Calculated properties

HSE06 ΔSCF on r2SCAN+rVV10 geometries run on clean monoclinic ZrO2(-111) surface, surface Zr atom (bonded to 6 O, and to N of the adsorbate; 0.9 Å below the adsorbate-free surface's top heavy atom; one of 2 alike) beside intact adsorbed Ti(NMe2)4, coverage 0.75 per nm² (remark: its lab check passed, but had no case like this; its calibration, in a metal, may not carry over; less sure for a transition metal in a compound) finished: Zr 3d5/2 binding energy (referenced to the vacuum level of the adsorbate-free surface, calibrated to one measured line) = 186.44 eV